Task: estimate the ωB97M-V/SMD//B3LYP-D4 result for the aqueous cleavage of the B-O bond of B(OH)2-OSi(OH)3 (a cluster model of borosilicate glass) by HF with H3PO4 (3 further explicit waters, etchant at 1 mol/L, its parts already together, associative path) (remark: this method missed its lab check).
Answer: effective activation Gibbs energy at 25 °C (maximum rise above the lowest preceding minimum, reactants included) 50.3 kJ/mol and log10 of the reaction rate per bond in 1/s from the Eyring equation at 25 °C with the preassociated etchant complex at 1 M 4.0

Q: What does r²SCAN-D4/SMD//B3LYP-D4 give for the aqueous cleavage of the Si-O bond of Si(OH)F2-OSiH3 (a cluster model of SiO2) by water (helped by acetic acid) (3 further explicit waters, etchant at 1 mol/L, associative path) (remark: this method missed its lab check)?
A: The effective activation Gibbs energy at 25 °C (maximum rise above the lowest preceding minimum, reactants included) is 34.9 kJ/mol and the common logarithm of the transition-state theory (TST) rate per bond per second in 1 molar etchant at 25 °C is 6.7.

Task: estimate the ωB97M-V/SMD//B3LYP-D4 result for the aqueous cleavage of the Si-O bond of Si(CH(CH3)2)(OH)2-OSiH3 (a cluster model of a low-k film or a silane's monolayer) by acid hydrolysis with H3O⁺ (3 added explicit waters, c(etchant) = 1 mol/L, along the associative path) (remark: this method missed its lab check; probably too high, as the hydronium must stay beside the bond).
Answer: effective activation Gibbs energy at 25 °C (maximum rise above the lowest preceding minimum, reactants included) 94.7 kJ/mol, common logarithm of the transition-state theory (TST) rate per bond per second in 1 molar etchant at 25 °C -3.8 and log10 of the bimolecular Eyring rate constant per bond (L mol⁻¹ s⁻¹, 25 °C, dilute limit) -3.8

Q: What does r²SCAN-D4/SMD//B3LYP-D4 give for the wet-etch step in which HCl in water breaks the Zr-O bond of the ZrO2 cluster model ZrF3-OZr(OH)3 (3 more waters included explicitly, 1 mol dm⁻³ etchant with its components already associated, metal first takes up the new ligand) (remark: this method missed its lab check; the metal has fewer neighbors than in many solids, so may react far more easily than its film; the metal may hold too few waters; ωB97M-V's barriers on metals are below measured ones; forms with a further bridge, which can be much lower, were left out)?
A: The effective activation Gibbs energy at 25 °C (maximum rise above the lowest preceding minimum, reactants and off-path minima included) is 57.5 kJ/mol and the log10 of the reaction rate per bond in 1/s from the Eyring equation at 25 °C with the preassociated etchant complex at 1 M is 2.7.

Task: estimate the LC-ωPBE-D3(BJ)/SMD//B3LYP-D4 result for Si–Ge oxidation by HO2⁻(aq) in SiGe modeled as the SiF3-GeH3 cluster (stepwise oxidation mechanism, 3 additional explicit waters, etchant concentration 1 mol/L) (remark: this method missed its lab check; ωB97M-V's barriers for Ge and SiGe are far above those from measured etch rates).
Answer: effective activation Gibbs energy at 25 °C (maximum rise above the lowest preceding minimum, reactants included) 62.6 kJ/mol and common logarithm of the transition-state theory (TST) rate per bond per second in 1 molar etchant at 25 °C 1.8

Task: estimate the r²SCAN-D4/SMD//B3LYP-D4 result for the aqueous cleavage of the Si-Ge bond of Si(GeH3)3-GeH3 (a cluster model of SiGe) by OH⁻ (3 further explicit waters, etchant at 1 mol/L, an alternative to the lowest path found, direct path with no adduct) (remark: this method missed its lab check; ωB97M-V's barriers for Ge and SiGe are far above those from measured etch rates).
Answer: effective activation Gibbs energy at 25 °C (maximum rise above the lowest preceding minimum, reactants included) 67.8 kJ/mol

Task: estimate the PBE0-D3(BJ)/SMD//B3LYP-D4 result for the aqueous cleavage of the Hf-O bond of Hf(OH)3-OTi(OH)3 (a cluster model of doped or mixed HfO2) by F⁻ (microsolvated by 3 extra waters, 1 mol/L etchant, metal binds the entering ligand first) (remark: this method missed its lab check; the metal has fewer neighbors than in many solids, so may react far more easily than its film; the metal may hold too few waters; ωB97M-V's barriers on metals are below measured ones; forms with a further bridge, which can be much lower, were left out).
Answer: effective activation Gibbs energy at 25 °C (maximum rise above the lowest preceding minimum, reactants included) 55.1 kJ/mol and common logarithm of the transition-state theory (TST) rate per bond per second in 1 molar etchant at 25 °C 3.1

Task: estimate the ωB97M-V/C-PCM//B3LYP-D4 result for the wet-chemical oxidation by aqueous H2O2 of the Si-Si bond of Si(OH)F-Si on a Si(100)-like edge of a 10-atom Si cage cluster passivated with H (stepwise oxidation mechanism, 3 additional explicit waters, etchant concentration 1 mol/L) (remark: this method missed its lab check).
Answer: effective activation Gibbs energy at 25 °C (maximum rise above the lowest preceding minimum, reactants included) 76.9 kJ/mol and common logarithm of the transition-state theory (TST) rate per bond per second in 1 molar etchant at 25 °C -0.7

Q: What does LC-ωPBE-D3(BJ)/SMD//B3LYP-D4 give for the aqueous cleavage of the Si-O bond of SiF3-OAs(OH)2 (a cluster model of arsenic-doped oxide) by HF with H3O⁺ (3 more waters included explicitly, 1 mol dm⁻³ etchant with its components already associated, proceeds associatively, not by the lowest path found) (remark: this method missed its lab check)?
A: The effective activation Gibbs energy at 25 °C (maximum rise above the lowest preceding minimum, reactants included) is 36.6 kJ/mol.

Q: What does DLPNO-CCSD(T)/CBS//B3LYP-D4 plus ωB97M-V/SMD solvation give for the combined attack of HF and H3O⁺ on a Si(OH)3-OSiH3 cluster representing SiO2 with Si–O bond rupture in aqueous medium (3 more waters included explicitly, 1 mol dm⁻³ etchant with its components already associated, proceeds associatively, not by the lowest path found) (remark: this method missed its lab check)?
A: The effective activation Gibbs energy at 25 °C (maximum rise above the lowest preceding minimum, reactants included) is 72.3 kJ/mol.

Task: estimate the ωB97M-V/C-PCM//B3LYP-D4 result for the aqueous cleavage of the Si-O bond of Si(OPO(OH)2)(OSiH3)2-OSiH3 (a cluster model of SiO2) by acid hydrolysis with H3O⁺ (3 added explicit waters, c(etchant) = 1 mol/L, along the associative path) (remark: this method missed its lab check; probably too high, as the hydronium must stay beside the bond).
Answer: effective activation Gibbs energy at 25 °C (maximum rise above the lowest preceding minimum, reactants included) 68.3 kJ/mol and common logarithm of the transition-state theory (TST) rate per bond per second in 1 molar etchant at 25 °C 0.8

Task: estimate the ωB97M-V/SMD//B3LYP-D4 result for the aqueous oxidation of the Si-H bond of Si(SiH3)2(OH)-H (a cluster model of silicon) by peracetic acid (3 further explicit waters, etchant at 1 mol/L, an alternative to the lowest path found, one-step oxidation) (remark: this method missed its lab check; probably too high, as this functional overestimates saddles with a long O-O bond).
Answer: effective activation Gibbs energy at 25 °C (maximum rise above the lowest preceding minimum, reactants included) 127.8 kJ/mol